Calculated properties

ScHf2Pt3 (P4/mmm) by PET-OMAD-S (machine-learned potential) → C44 52.31 GPa, Voigt-Reuss-Hill Poisson ratio ν_VRH 0.386, polycrystalline longitudinal sound velocity 3.566 km/s, speed of sound (shear waves, polycrystal) 1.536 km/s, Debye temperature from elastic constants 197.9 K
LiICl2 (P63/mmc) by r2SCANh+SOC → volume per atom 27.2 Å^3/atom
YIn2Ga2 (I4/mmm) by DFT (r2SCAN) (remark: without LO-TO splitting) → ω_max(Γ) 190 cm⁻¹
STe2 (Fmmm) by optB88-vdW → GH 17.73 GPa, Young's modulus (Voigt–Reuss–Hill average) 47.30 GPa, highest zone-center phonon frequency of the computed cell 196.2 cm⁻¹, Voigt-Reuss-Hill Poisson ratio ν_VRH 0.334
Pd2Ni4AgAuSn4 (Immm) by hybrid DFT (HSE06) → D(E) averaged from about 0.4 eV below to about 0.4 eV above EF 0.333 states/eV per atom, highest zone-center phonon frequency of the computed cell 248.2 cm⁻¹, energy relative to the composition-weighted average of PdNi2AgSn2 and PdNi2AuSn2 in their Cmmm forms 1.355 meV/atom
Na2Mg2Si2O7 (P-31m) by evGW@r2SCAN → theoretical electronic band gap 7.89 eV
Si2SSe3 (Cm) by vdW-DF2 → volume per atom 30.1 Å^3/atom
La2YF3At6 (Cm) by DFT (LDA) → volume per atom 30.2 Å^3/atom